First-principles data

With r²SCAN + a Boltzmann size-effect model, we obtain for WNi4 (space group I4/m) ((110) top surface, current along [001], single crystal with fully diffuse surfaces) (remark: not checked against measurements; its bulk resistivity comes from a calculation that missed its lab check) a square-wire resistivity at 295 K (5 nm wide) of 33.4 μΩ cm, a square-wire resistivity at 295 K (10 nm wide) of 25.6 μΩ cm and a square-wire resistivity at 295 K (20 nm wide) of 21.7 μΩ cm.